Simulation summary

LDA predicts that the (110) facet of thortveitite (scandium disilicate) [C2/m] (10.2-Å-thick slab) (remark: doubtful: it includes the strain energy of another functional's geometry) has a specific surface energy of 1.30 J/m^2.

rev-vdW-DF2 predicts that the t-hafnium oxide(100) surface (10.8-Å-thick slab) (remark: doubtful: it includes the strain energy of another functional's geometry) has a specific surface energy of 1.40 J/m^2.

r²SCAN gives the orthorhombic MgCuAl2(001) surface [Cmcm] (14.1-Å-thick slab) a specific surface energy of 1.56 J/m^2.

GGA-PBEsol gives the rhombohedral Ga2Al3As4Sb(11-20) surface [R3m] (6.1-Å-thick slab) a specific surface energy of 0.74 J/m^2.

GGA-PBEsol predicts that the rhombohedral CdHgSeTe(11-20) surface [R3m] (4.5-Å-thick slab) has a specific surface energy of 0.18 J/m^2.

vdW-DF predicts that the ZrSi2-type hafnium disilicide(001) surface (5.5-Å-thick slab) (remark: doubtful: it includes the strain energy of another functional's geometry) has a specific surface energy of 1.45 J/m^2.

SevenNet-l3i5 (machine-learned potential) predicts that the hexagonal TaSiC2(11-20) surface [P63mc] (8.1-Å-thick slab) has a specific surface energy of 1.74 J/m^2.

r²SCAN predicts that the orthorhombic MoCo2B4(001) surface [Immm] (6.2-Å-thick slab) (remark: doubtful: it includes the strain energy of another functional's geometry) has a specific surface energy of 2.62 J/m^2.

GGA-PBE gives the orthorhombic HfZrN(100) surface [Pmn21] (6.5-Å-thick slab) (remark: doubtful: it includes the strain energy of another functional's geometry) a specific surface energy of 2.31 J/m^2.

GGA-PBEsol predicts that the tetragonal TiRuNiGa(110) surface [P4mm] (8.7-Å-thick slab) has a specific surface energy of 1.81 J/m^2.

LDA gives the tetragonal CsTlClI(110) surface [P4mm] (13.7-Å-thick slab) (remark: doubtful: it includes the strain energy of another functional's geometry) a specific surface energy of 0.12 J/m^2.

PET-OMAD-S+D3(BJ) (machine-learned potential) gives the 3R-copper indium oxide(10-10) surface (5.7-Å-thick slab) a specific surface energy of 1.64 J/m^2.